{"formula": "Gd–Si co-doped polar o-phase Hf0.5Zr0.5O2 (Pca2_1) with Gd on 12.5% and Si on 6.25% of cation sites, compensated by vacancies on 3.12% of O sites", "case": "unstressed, one Hf13Zr13Gd4Si2O62 SQS, +P to −P along the lowest unconstrained path located, 32 f.u. switched", "xc": "DFT-LDA", "remark": "not checked against measurements; a more distorted form of the stress-free polar phase is lower", "ferroelectric switching barrier [meV per formula unit]": 82.3}
{"formula": "polar orthorhombic (Pca21) Hf0.5Zr0.5O2 with Al on 12.5% of the cation sites and F on 6.25% of the anion sites", "case": "stress-free, one quasi-random Hf14Zr14Al4O60F4 cell, uniform polarization reversal with oxygen crossing the cation planes, through Pbcm", "xc": "HSE06 on r²SCAN+rVV10 geometries", "remark": "not checked against measurements; a more distorted form of the stress-free polar phase is lower", "ferroelectric switching barrier [meV per formula unit]": 192.3}
{"formula": "magnesium-doped wurtzite ZnO (50% of cation sites)", "case": "(0001) film, biaxial strain ε = -1%, one Zn24Mg24O48 quasirandom cell, lowest-lying unconstrained +P to −P path found, 48 f.u.", "xc": "r²SCAN", "remark": "not checked against measurements", "ferroelectric switching barrier [meV per formula unit]": 57.4}
{"formula": "HfO2:(Sc,Ta) in the polar Pca2₁ phase, on 12.5% and 12.5% of cation sites respectively", "case": "unstressed, one Hf24Sc4Ta4O64 SQS, +P to −P along the lowest unconstrained path located, 32 f.u. switched", "xc": "DFT-LDA", "remark": "not checked against measurements", "ferroelectric switching barrier [meV per formula unit]": 53.6}
{"formula": "wurtzite AlN with Lu on 8.33% of the cation sites", "case": "(0001) film at 0% biaxial strain, one quasi-random Al44Lu4N48 cell, uniform polarization reversal through the layered hexagonal structure", "xc": "GGA-PBEsol", "remark": "not checked against measurements", "ferroelectric switching barrier [meV per formula unit]": 362.0, "energy difference between the reversed and initial states at fixed dopant positions [meV per formula unit]": 0.2, "half of the polarisation reversal 2P_s along the c-axis [μC cm⁻²]": 127.1}
{"formula": "B-doped wurtzite AlN with B on 16.7% of cation sites, confined to alternate (0001) planes", "case": "unstressed, Al40B8N48 simulation cell, collective (uniform) polarization switching through a layered hexagonal intermediate structure", "xc": "GGA-PBEsol", "remark": "not checked against measurements", "ferroelectric switching barrier [meV per formula unit]": 287.8, "energy difference between the reversed and initial states at fixed dopant positions [meV per formula unit]": -0.2}
{"formula": "wurtzite GaN with Gd on 16.7% of the cation sites", "case": "(0001) film at +2% biaxial strain, one quasi-random Ga40Gd8N48 cell, uniform polarization reversal through the layered hexagonal structure", "xc": "r²SCAN", "remark": "not checked against measurements", "ferroelectric switching barrier [meV per formula unit]": 375.8, "energy difference between the reversed and initial states at fixed dopant positions [meV per formula unit]": 2.2}
{"formula": "polar orthorhombic (Pca21) ZrO2 with Y on 6.25% of the cation sites and Ta on 6.25% of the cation sites", "case": "stress-free, one quasi-random Zr28Y2Ta2O64 cell, uniform polarization reversal with the polar and spacer layers swapping roles", "xc": "r²SCAN+rVV10", "remark": "not checked against measurements; the band's highest image may be no saddle; another path to the same state is lower", "ferroelectric switching barrier [meV per formula unit]": 97.4}
{"formula": "Y–Sc co-doped polar o-phase Hf0.5Zr0.5O2 (Pca2_1) with Y on 3.12% and Sc on 3.12% of cation sites, compensated by vacancies on 1.56% of O sites", "case": "unstressed, one Hf15Zr15YScO63 SQS, +P to −P along the lowest unconstrained path located, 32 f.u. switched", "xc": "r²SCAN+rVV10", "remark": "not checked against measurements", "ferroelectric switching barrier [meV per formula unit]": 42.4}
{"formula": "wurtzite AlN with In on 41.7% of the cation sites", "case": "stress-free, one quasi-random Al28In20N48 cell, uniform polarization reversal through the layered hexagonal structure", "xc": "r²SCAN+rVV10", "remark": "not checked against measurements", "ferroelectric switching barrier [meV per formula unit]": 347.3, "energy difference between the reversed and initial states at fixed dopant positions [meV per formula unit]": -1.4, "half of the polarisation reversal 2P_s along the c-axis [μC cm⁻²]": 123.4}
{"formula": "neodymium-doped ZrO2 in the polar Pca2_1 phase, Nd on 6.25% of cation sites with compensating V_O on 1.56% of O sites", "case": "zero stress, single Zr30Nd2O63 SQS cell, homogeneous polarization switching with polar and spacer layers interchanged", "xc": "r²SCAN", "remark": "not checked against measurements", "ferroelectric switching barrier [meV per formula unit]": 33.2, "energy difference between the reversed and initial states at fixed dopant positions [meV per formula unit]": 20.8, "half of the polarisation reversal 2P_s along the c-axis [μC cm⁻²]": 43.8}
{"formula": "lead-doped HfO2 in the polar Pca2_1 phase, Pb on 6.25% of cation sites with compensating V_O on 3.12% of O sites", "case": "unstressed, one Hf30Pb2O62 SQS, +P to −P along the lowest unconstrained path located, 32 f.u. switched", "xc": "GGA-PBEsol", "remark": "not checked against measurements", "ferroelectric switching barrier [meV per formula unit]": 30.7}
{"formula": "wurtzite GaN co-doped with Mg (16.7% of cation sites) and Nb (8.33% of cation sites)", "case": "unstressed, one Ga36Mg8Nb4N48 SQS, uniform polarity inversion across the flat-layer hexagonal state", "xc": "r²SCAN+rVV10", "remark": "not checked against measurements", "ferroelectric switching barrier [meV per formula unit]": 315.8, "energy difference between the reversed and initial states at fixed dopant positions [meV per formula unit]": 4.8, "half of the polarisation reversal 2P_s along the c-axis [μC cm⁻²]": 128.9}
{"formula": "samarium-doped Hf0.5Zr0.5O2 in the polar Pca2_1 phase, Sm on 6.25% of cation sites with compensating V_O on 1.56% of O sites", "case": "unstressed, one Hf15Zr15Sm2O63 SQS, uniform polarization inversion, SA-type oxygen displacement across the cation planes, Pbcm structure on the path", "xc": "r²SCAN", "remark": "not checked against measurements", "ferroelectric switching barrier [meV per formula unit]": 151.0, "energy difference between the reversed and initial states at fixed dopant positions [meV per formula unit]": 4.6, "half of the polarisation reversal 2P_s along the c-axis [μC cm⁻²]": 67.3}
{"formula": "polar orthorhombic (Pca21) Hf0.5Zr0.5O2 with Mn on 6.25% of the cation sites and compensating vacancies on 3.12% of the O sites", "case": "stress-free, one quasi-random Hf15Zr15Mn2O62 cell, lowest unconstrained path found for polarization reversal in 32 formula units", "xc": "HSE06 on r²SCAN+rVV10 geometries", "remark": "not checked against measurements", "ferroelectric switching barrier [meV per formula unit]": 41.7}
{"formula": "wurtzite GaN with Mg on 12.5% of the cation sites and Si on 12.5% of the cation sites", "case": "stress-free, one quasi-random Ga36Mg6Si6N48 cell, uniform polarization reversal through the layered hexagonal structure", "xc": "r²SCAN+rVV10", "remark": "not checked against measurements", "ferroelectric switching barrier [meV per formula unit]": 424.4, "energy difference between the reversed and initial states at fixed dopant positions [meV per formula unit]": 1.7, "half of the polarisation reversal 2P_s along the c-axis [μC cm⁻²]": 134.7}
{"formula": "Pca2₁ HfO2 with 3.12% Sc on cation sites and 1.56% F on anion sites", "case": "unstressed, one Hf31ScO63F SQS, +P to −P along the lowest unconstrained path located, 32 f.u. switched", "xc": "GGA-PBEsol", "remark": "not checked against measurements", "ferroelectric switching barrier [meV per formula unit]": 57.8}
{"formula": "scandium-doped ZrO2 in the polar Pca2_1 phase, Sc on 6.25% of cation sites with compensating V_O on 1.56% of O sites", "case": "(001) film, biaxial strain ε = -2%, one Zr30Sc2O63 quasirandom cell, lowest-lying unconstrained +P to −P path found, 32 f.u.", "xc": "r²SCAN+rVV10", "remark": "not checked against measurements; the path passes a structure below both polar states", "ferroelectric switching barrier [meV per formula unit]": 26.1}
{"formula": "polar orthorhombic (Pca21) HfO2 with Ba on 3.12% of the cation sites and compensating vacancies on 1.56% of the O sites", "case": "(001) film at -3% biaxial strain, one quasi-random Hf31BaO63 cell, uniform polarization reversal with oxygen crossing the cation planes, through Pbcm", "xc": "GGA-PBEsol", "remark": "not checked against measurements", "ferroelectric switching barrier [meV per formula unit]": 117.3, "energy difference between the reversed and initial states at fixed dopant positions [meV per formula unit]": -0.1, "half of the polarisation reversal 2P_s along the c-axis [μC cm⁻²]": 62.8}
{"formula": "gadolinium-doped HfO2 in the polar Pca2_1 phase, Gd on 6.25% of cation sites with compensating V_O on 1.56% of O sites", "case": "zero stress, single Hf30Gd2O63 SQS cell, homogeneous polarization switching with polar and spacer layers interchanged", "xc": "r²SCAN+rVV10", "remark": "not checked against measurements; another path to the same state is lower", "ferroelectric switching barrier [meV per formula unit]": 93.5}
{"formula": "ZrO2:(In,Nb) in the polar Pca2₁ phase, on 12.5% and 12.5% of cation sites respectively", "case": "unstressed, one Zr24In4Nb4O64 SQS, uniform polarization inversion, SA-type oxygen displacement across the cation planes, Pbcm structure on the path", "xc": "DFT-LDA", "remark": "not checked against measurements", "ferroelectric switching barrier [meV per formula unit]": 118.8, "energy difference between the reversed and initial states at fixed dopant positions [meV per formula unit]": 2.1, "half of the polarisation reversal 2P_s along the c-axis [μC cm⁻²]": 66.5}
{"formula": "calcium-doped ZrO2 in the polar Pca2_1 phase, Ca on 3.12% of cation sites with compensating V_O on 1.56% of O sites", "case": "Zr31CaO63 SQS (one configuration), (111) film strained biaxially by +3%, collective polarization reversal with role reversal of polar and spacer layers", "xc": "r²SCAN", "remark": "not checked against measurements", "ferroelectric switching barrier [meV per formula unit]": 13.3, "energy difference between the reversed and initial states at fixed dopant positions [meV per formula unit]": 8.4, "half of the polarisation reversal 2P_s along the c-axis [μC cm⁻²]": 35.9}
{"formula": "wurtzite GaN with B on 4.17% of the cation sites", "case": "(0001) film at -2% biaxial strain, one quasi-random Ga46B2N48 cell, uniform polarization reversal through the layered hexagonal structure", "xc": "r²SCAN+rVV10", "remark": "not checked against measurements", "ferroelectric switching barrier [meV per formula unit]": 631.1, "energy difference between the reversed and initial states at fixed dopant positions [meV per formula unit]": 0.0}
{"formula": "strontium-doped ZrO2 in the polar Pca2_1 phase, Sr on 3.12% of cation sites with compensating V_O on 1.56% of O sites", "case": "(001) film, +1% biaxial strain, Zr31SrO63 SQS cell, homogeneous polarization switching via the tetragonal phase", "xc": "DFT-LDA", "remark": "not checked against measurements; the tetragonal structure is distorted", "ferroelectric switching barrier [meV per formula unit]": 38.0, "energy difference between the reversed and initial states at fixed dopant positions [meV per formula unit]": 20.7, "half of the polarisation reversal 2P_s along the c-axis [μC cm⁻²]": 48.1}
{"formula": "boron-doped wurtzite Al0.67Sc0.33N (8.33% of cation sites)", "case": "(0001) film, -1% biaxial strain, Al28Sc16B4N48 SQS cell, homogeneous polarization switching via the h-BN-like structure", "xc": "DFT-LDA", "remark": "not checked against measurements", "ferroelectric switching barrier [meV per formula unit]": 197.0, "energy difference between the reversed and initial states at fixed dopant positions [meV per formula unit]": 17.6}
{"formula": "Sn-substituted Pca2₁ ZrO2, 6.25% of cation sites", "case": "unstressed, one Zr30Sn2O64 SQS, +P to −P along the lowest unconstrained path located, 32 f.u. switched", "xc": "r²SCAN+rVV10", "remark": "not checked against measurements; the saddle is unconfirmed", "ferroelectric switching barrier [meV per formula unit]": 34.4}
{"formula": "HfO2:(Sc,Nb) in the polar Pca2₁ phase, on 12.5% and 12.5% of cation sites respectively", "case": "zero stress, single Hf24Sc4Nb4O64 SQS cell, homogeneous polarization switching with polar and spacer layers interchanged", "xc": "HSE06 on r²SCAN+rVV10 geometries", "remark": "not checked against measurements; may be too low, as this method's own top may lie elsewhere", "ferroelectric switching barrier [meV per formula unit]": 31.4}
{"formula": "ZrO2:(Lu,Ta) in the polar Pca2₁ phase, on 6.25% and 6.25% of cation sites respectively", "case": "zero stress, one Zr28Lu2Ta2O64 SQS supercell, coherent switching path through the t-phase", "xc": "r²SCAN+rVV10", "remark": "not checked against measurements; probably an upper bound", "ferroelectric switching barrier [meV per formula unit]": 42.0}
{"formula": "polar orthorhombic (Pca21) Hf0.5Zr0.5O2 with Y on 6.25% of the cation sites, Sc on 6.25% of the cation sites and compensating vacancies on 3.12% of the O sites", "case": "stress-free, one quasi-random Hf14Zr14Y2Sc2O62 cell, uniform polarization reversal with oxygen crossing the cation planes, through Pbcm", "xc": "GGA-PBEsol", "remark": "not checked against measurements; the polar phase is strongly distorted", "ferroelectric switching barrier [meV per formula unit]": 171.3, "energy difference between the reversed and initial states at fixed dopant positions [meV per formula unit]": 20.1, "half of the polarisation reversal 2P_s along the c-axis [μC cm⁻²]": 77.1}
{"formula": "polar orthorhombic (Pca21) ZrO2 with Al on 6.25% of the cation sites and compensating vacancies on 1.56% of the O sites", "case": "(111) film at +2% biaxial strain, one quasi-random Zr30Al2O63 cell, uniform polarization reversal with oxygen crossing the cation planes, through Pbcm", "xc": "HSE06 on r²SCAN+rVV10 geometries", "remark": "not checked against measurements; the polar phase is strongly distorted", "ferroelectric switching barrier [meV per formula unit]": 174.7}
{"formula": "polar orthorhombic (space group No. 29) HfO2 with Sc on 6.25% of cation sites, compensating V_O on 1.56% and uncompensated V_O on 3.12% of O sites", "case": "zero stress, one Hf30Sc2O61 SQS supercell, coherent switching path through the t-phase", "xc": "r²SCAN+rVV10", "remark": "not checked against measurements", "ferroelectric switching barrier [meV per formula unit]": 64.5, "energy difference between the reversed and initial states at fixed dopant positions [meV per formula unit]": 14.4, "half of the polarisation reversal 2P_s along the c-axis [μC cm⁻²]": 49.9}
{"formula": "indium-doped wurtzite Al0.75Sc0.25N (8.33% of cation sites)", "case": "unstressed, one Al32Sc12In4N48 SQS, uniform polarity inversion across the flat-layer hexagonal state", "xc": "DFT-LDA", "remark": "not checked against measurements", "ferroelectric switching barrier [meV per formula unit]": 113.0, "energy difference between the reversed and initial states at fixed dopant positions [meV per formula unit]": 8.7, "half of the polarisation reversal 2P_s along the c-axis [μC cm⁻²]": 117.7}